{"formula": "TmMgGa (10-10) surface", "sg": "P-62m", "case": "TmMgGa-terminated, with Mg beneath and, on the other side, Mg-terminated, with Ga beneath", "xc": "r2SCAN", "averaged surface energy E_surf [J m-2]": 1.43, "tensile surface stress averaged over both faces and all in-plane directions [N/m]": 0.7}
{"formula": "NdAuSn (0001) surface", "sg": "P6_3mc", "case": "terminated by half a plane of Nd, with Au beneath and, on the other side, terminated by half a plane of Nd, with Sn beneath", "xc": "r2SCAN", "averaged surface energy E_surf [J m-2]": 1.22, "tensile surface stress averaged over both faces and all in-plane directions [N/m]": 0.7}